hydroxylated m-ZrO2(-111) at a bridging OH coverage of 4.5 nm⁻², surface Zr atom (bonded to 6 O, and to O of the adsorbate; 1.7 Å below the adsorbate-free surface's top heavy atom; one of 2 alike) beside the adsorbed product of the step OH* + CF3COOH → O2CCF3* + H2O, adsorbed at an areal density of 0.75/nm²
functional: HSE06 ΔSCF on r²SCAN+rVV10 geometries
remark: its lab check passed, but had no case like this; its calibration, in a metal, may not carry over; the product may have lower forms; less sure for a transition metal in a compound
Zr 3d5/2 core ionization energy (relative to the vacuum level of the surface with no adsorbate, calibrated using one experimental peak): 186.28 eV